Calculated properties

Compound; Symmetry; Case; Method; Result
TiSnO4; Cm; Fe on Sn's site, site 2a at 0.68 0 0.65; HSE06 hybrid DFT; "transition level above valence band (+2/+1) 0.08 eV; transition level below conduction band (+2/+1) 3.59 eV; transition level above valence band (+1/0) 0.45 eV; transition level below conduction band (+1/0) 3.22 eV; transition level above valence band (0/-1) 0.66 eV; transition level below conduction band (0/-1) 3.01 eV"
(010)-oriented orthorhombic AlBa2BiS5 surface; Cmc21; S-terminated, with Bi beneath, from the bulk band edges; HSE06 hybrid DFT; ionization energy 5.86 eV